DFT results

Calculations on the (111) SrH2F4 surface (Fddd, no. 70) with DFT-r2SCAN yield a surface formation energy of 0.36 J/m2.
Calculations on Tl3Ga3SiSe8 (P-42c) with r2SCAN+rVV10, with faces that a learned potential relaxed and DFT didn't yield a formation energy of a 5 nm nanoparticle from MLIP-relaxed slabs (no DFT relaxation) of -0.565 eV atom⁻¹.
With DFT-r2SCAN, we obtain for Al12FeMn (Amm2, no. 38) a net magnetization of 0.00 Bohr magnetons per atom.
Calculations on W4Mg3O16 (P1, no. 1) with r2SCAN+U yield a mean atomic volume of 11.7 A^3/atom.
With r2SCAN+rVV10, we obtain for AgNdLi2OTeS (Pmmn, no. 59) a density of 5.50 g/cm³ and a signed distance to the hull of all other phases (positive above) of 52 meV per atom.
Calculations on CdAc2O4 (Pbca, no. 61) with DFT-HSE06 yield a calculated direct band gap of 3.05 eV and a calculated band gap in the presence of spin-orbit coupling of 3.05 eV.
With DFT-r2SCAN, we obtain for paradamite (Zn2AsO5H) a G-modulus of 32 GPa and an E of 82 GPa.
Calculations on Sc3Ru4Al12 (P63/mmc) with DFT-r2SCAN yield an incompressibility of 135 GPa.
With r2SCAN+rVV10, we obtain for the (001) InRbTe2 surface (C2/c, no. 15) a surface formation energy of 0.22 J/m2.
With DFT-r2SCAN, we obtain for Sn5Pd6 (C2/c, no. 15) a mean atomic volume of 19.4 A^3/atom.
Calculations on the (010) Mo4Cu2O13 surface (P-1, no. 2) (on: cation) with DFT-r2SCAN yield an adsorption energy of CO at a cation site of -0.82 eV, an adsorption energy of H2O at a cation site of -0.76 eV and a relative energy of adsorption ΔEad(CO) − ΔEad(H2O) at a surface metal or metalloid ion of -0.07 eV.
Calculations on Bi(HSeO3)(SeO3) (Cmc21) with r2SCAN+D4 yield an incompressibility of 14 GPa.